compound & space group & case & method & remark & result \\
\hline
Sn2TiS2Se4 & P-3m1 & chlorine on the selenium site (next to 3 Ti), 1/16 substitution & LDA & doubtful: it includes the strain energy of another functional's geometry & substitution energy -1.1 eV \\
Rh2FeHf3(101) slab & P4/mmm & slab thickness = 11.9 Å & PBEsol & - & density of states within about 0.2 eV of the Fermi level 0.802 states/eV per atom; spin polarisation near the Fermi level 9.31 %; largest spin moment on one atom 0.629 μB \\